Simulation summary

Ba3LaO6Rh [R-3c], at 600 K by DFT-r2SCAN → lattice thermal conductivity 2.3 W/(m K), isotopically pure lattice thermal conductivity 2.3 W/(m K), lattice thermal conductivity in 100 nm grains 2.0 W/(m K), lattice thermal diffusivity 0.99 mm²/s, isochoric heat capacity 2.37 MJ/(m³ K), heat capacity weighted anharmonic linewidth percent of frequency 4.7
Ag3Pt [Pm-3m] by PBEsol+SOC → phonon energy below which half of the resistivity at 77 K lies 12 meV
orthoferrite TmFeO3, at 300 K by r²SCAN+U → frequency below which heat is carried (50%) 59 cm-1, frequency below which heat is carried (90%) 248 cm-1
half-Heusler PtSnTh by DFT-r2SCAN → highest phonon frequency 160 cm-1, highest longitudinal phonon frequency at gamma 143 cm-1, mean phonon frequency 105 cm-1, Debye temperature of the mean phonon frequency 201 K, widest phonon gap 0 cm-1, zero point energy 19.5 meV/atom
hexagonal antiperovskite Ba3BiN by r²SCAN+rVV10 (remark: without LO-TO splitting) → highest zone-center phonon 447 cm⁻¹
Ba2FeO5Sc [P2_1/m], at 600 K by r²SCAN+U → frequency below which heat is carried (50%) 53 cm-1, frequency below which heat is carried (90%) 312 cm-1
ilmenite-type MnSnO3 [R-3] by r²SCAN+U (remark: without LO-TO splitting) → highest zone-center phonon 616 cm⁻¹
BaGa2O7Sb2 [R32], conduction electrons by r²SCAN+SOC → Seebeck coefficient at 300 K (doping 1e+18 per cm³) -611 μV/K, Seebeck coefficient at 300 K (doping 1e+19 per cm³) -413 μV/K, Seebeck coefficient at 300 K (doping 1e+20 per cm³) -216 μV/K, Seebeck coefficient at 300 K (doping 1e+21 per cm³) -47 μV/K
AgCuF6Ga [C2/c], at 300 K by DFT-r2SCAN → lattice thermal conductivity (a) 1.4 W/(m K), lattice thermal conductivity (b) 1.5 W/(m K), lattice thermal conductivity (c) 0.73 W/(m K)
C2O6RbSm [C2/c] by DFT-r2SCAN → static dielectric constant 7.6
BaSrHfSnO6 [F-43m] by DFT-HSE06 → electronic permittivity 3.89, refractive index 1.97, birefringence 0.000, reflectance below the gap 0.107, electronic polarisability 16.4 Å³ per formula unit
GdZrF7 [P21] by DFT-r2SCAN → volume 16.0 Å³ per atom
U2O(PO4)2 (diuranium oxide phosphate) [Cmce] by r²SCAN+U → mean phonon frequency (U) 132 cm-1, mean phonon frequency (P) 647 cm-1, mean phonon frequency (O) 456 cm-1
Mn3CrS6 [R-3] by DFT-r2SCAN → highest phonon frequency 332 cm-1, mean phonon frequency 206 cm-1, Debye temperature of the mean phonon frequency 395 K, widest phonon gap 0 cm-1, zero point energy 38.3 meV/atom, isochoric specific heat at 298 K 0.556 J/(g K)
YAsS4 [P-1], at 300 K by r²SCAN+rVV10 → median free path (heat carriers) 32 nm, median speed (heat carriers) 2.0 km/s, median lifetime (heat carriers) 15 ps
Ca2O4Ti [Fddd], p-type transport by HSE06+SOC → Seebeck coefficient at 900 K (doping 1e+18 per cm³) 824 μV/K, Seebeck coefficient at 900 K (doping 1e+19 per cm³) 625 μV/K, Seebeck coefficient at 900 K (doping 1e+20 per cm³) 427 μV/K, Seebeck coefficient at 900 K (doping 1e+21 per cm³) 229 μV/K
B2 RuTi [Pm-3m] by DFT-r2SCAN → vibrational free energy (50 K) 41 meV/atom, vibrational free energy (100 K) 39 meV/atom, vibrational free energy (200 K) 27 meV/atom, vibrational free energy (298 K) 5 meV/atom, vibrational free energy (600 K) -105 meV/atom, vibrational free energy (1000 K) -308 meV/atom
Y3BO6 (yttrium oxyborate) [Cmc2_1] by DFT-r2SCAN → static dielectric constant 14.4
Ni2TiO4 (nickel orthotitanate) [Fd-3m] by PBEsol+U (remark: without LO-TO splitting) → highest zone-center phonon 759 cm⁻¹
La2S2Se [Immm] by r²SCAN+rVV10 and r²SCAN → strongest infrared line 225 cm-1, strongest infrared line's intensity 963 km/mol, total infrared intensity 2360 km/mol, highest polar longitudinal frequency 331 cm-1
CuF6Rh [R-3], F 1s, reference: LiF, in space group 225 by DFT-r2SCAN → binding energy shift 0.55 eV, initial state part of the shift 3.45 eV, screening part of the shift -2.90 eV
SrVO3 [P21/m], at 300 K by r²SCAN+U → frequency below which heat is carried (50%) 59 cm-1, frequency below which heat is carried (90%) 294 cm-1
YPS4 (yttrium thiophosphate) [P-1] by r²SCAN+rVV10 and r²SCAN → electron Frohlich coupling 1.55, electron polaron binding 52 meV, electron polaron mass 1.2 m_e, hole Frohlich coupling 1.89, hole polaron binding 65 meV, hole polaron mass 2.0 m_e
KLiSe3Ti [C2/c] by r²SCAN+rVV10 → vibrational free energy (50 K) 29 meV/atom, vibrational free energy (100 K) 24 meV/atom, vibrational free energy (200 K) 1 meV/atom, vibrational free energy (298 K) -32 meV/atom, vibrational free energy (600 K) -177 meV/atom, vibrational free energy (1000 K) -428 meV/atom
AgInS4Zr [Imma], conduction electrons by HSE06+SOC → highest power factor over relaxation time (300 K) 6.2 ×10¹⁰ W/(m K² s), highest power factor over relaxation time (600 K) 17 ×10¹⁰ W/(m K² s), highest power factor over relaxation time (900 K) 28 ×10¹⁰ W/(m K² s)
AlCa2O6W [P2_1/c] by r²SCAN+U → rms displacement along one axis at 0 K (Ca) 0.048 Å, rms displacement along one axis at 0 K (Al) 0.043 Å, rms displacement along one axis at 0 K (W) 0.025 Å, rms displacement along one axis at 0 K (O) 0.055 Å
Li6TeO6 (lithium orthotellurate) [R-3], p-type transport by r²SCAN+SOC (remark: The holes are so heavy that they may hop rather than move in bands, which the calculation assumes) → Seebeck coefficient at 600 K (doping 1e+18 per cm³) 857 μV/K, Seebeck coefficient at 600 K (doping 1e+19 per cm³) 659 μV/K, Seebeck coefficient at 600 K (doping 1e+20 per cm³) 460 μV/K, Seebeck coefficient at 600 K (doping 1e+21 per cm³) 259 μV/K
SrZnO2 (strontium zinc oxide) [P3_121] by DFT-r2SCAN → vibrational free energy (50 K) 49 meV/atom, vibrational free energy (100 K) 46 meV/atom, vibrational free energy (200 K) 32 meV/atom, vibrational free energy (298 K) 9 meV/atom, vibrational free energy (600 K) -102 meV/atom, vibrational free energy (1000 K) -305 meV/atom
KPrTe2 [R-3m], conduction electrons by r²SCAN+SOC → Seebeck coefficient at 900 K (doping 1e+18 per cm³) -674 μV/K, Seebeck coefficient at 900 K (doping 1e+19 per cm³) -478 μV/K, Seebeck coefficient at 900 K (doping 1e+20 per cm³) -283 μV/K, Seebeck coefficient at 900 K (doping 1e+21 per cm³) -116 μV/K
In2Te3 (indium(III) telluride) [Imm2], at 300 K by r²SCAN+rVV10 → frequency below which heat is carried (50%) 32 cm-1, frequency below which heat is carried (90%) 58 cm-1
AlCuGeSe4 [I-4] by r²SCAN+SOC (remark: The undoped crystal's own electrons and holes change the coefficient by 10 μV/K or more up to 10¹⁸ per cm³ at 900 K, and the second set's often at heavier doping and lower temperature too. Those values hang on the gap, and on giving electrons and holes the same relaxation time. r2SCAN usually makes a gap too narrow. HSE06 gives these bands a gap of 1.95 eV) → undoped conductivity over relaxation time (600 K) 3.6e-05 ×10¹⁸ per Ω m s, undoped conductivity over relaxation time (900 K) 0.0049 ×10¹⁸ per Ω m s
TeO3 [C2/m], at 600 K by r²SCAN+rVV10 → lattice thermal conductivity (a) 24 W/(m K), lattice thermal conductivity (b) 24 W/(m K), lattice thermal conductivity (c) 4.5 W/(m K)